Calculated properties

Q: What does r²SCAN give for CrMnIr$_2$ (space group No. 25)?
A: The magnetic moment is 0.00 Bohr magnetons per atom.

Q: What does r²SCAN give for Y$_5$Ga$_2$Te (space group No. 140)?
A: The magnetic moment is 0.38 Bohr magnetons per atom.

Task: estimate the r²SCAN result for Li$_2$TaVSe$_4$ (space group No. 187).
Answer: magnetic moment 0.00 Bohr magnetons per atom

Task: estimate the r²SCAN result for NbVCu (space group No. 11).
Answer: magnetic moment 0.00 Bohr magnetons per atom

Task: estimate the r²SCAN result for Zr$_2$Fe$_{12}$P$_7$ (space group No. 174).
Answer: magnetic moment 0.00 Bohr magnetons per atom

Q: What does r²SCAN give for Ni$_8$In$_2$P (space group No. 123)?
A: The magnetic moment is 0.04 Bohr magnetons per atom.

Q: What does r²SCAN give for Ba$_{13}$Mg$_2$ (space group No. 2)?
A: The magnetic moment is 0.00 Bohr magnetons per atom.

Task: estimate the r²SCAN result for Y$_4$CoPd$_3$ (space group No. 25).
Answer: magnetic moment 0.00 Bohr magnetons per atom